Calculated properties

Q: What does r2SCAN+rVV10 give for the reaction Hf-O + HCl → Hf-Cl + H-O of one molecule with one Hf-O bond in a-Hf2Si2O5N2 (at one 2.33 Å bond picked as typical, with the attacked Hf bonded to 5 O and 3 N, and the leaving O to 1 Si and 2 Hf at angles of 92° and 100° to the bond, before the molecule comes) (remark: a learned potential made the glass)?
A: The Bader atomic charge Q of the attacked hafnium centre is 2.54 e and the QTAIM charge of the leaving O atom is -1.48 e.